Measurements on SiO2 (quartz, P3121) find a mean surface energy of 0.78 J/m² (powder). At the SevenNet-0 (machine-learned potential) level, the (0001) surface of alpha-quartz SiO2 [P3121] (9.2 Å film) shows a surface energy of 2.20 J/m2.
At the MACE-MPA-0 (machine-learned potential) level, the (110) surface of tetragonal WSi2 [I4/mmm] (6.9 Å film) shows a surface energy of 2.00 J/m2.
At the optB88-vdW level, a (110) slab of cubic Rb₂SiF₆ (rubidium hexafluorosilicate) [Fm3̄m, cubic] (12.2 Å film) (remark: doubtful: it includes the strain energy of another functional's geometry) shows a surface energy of 0.36 J/m2.
At the GGA-PBEsol level, the α-CTa₂ (112̄0) surface [P3̄m1, trigonal] (6.2 Å film) shows a surface energy of 3.90 J/m2.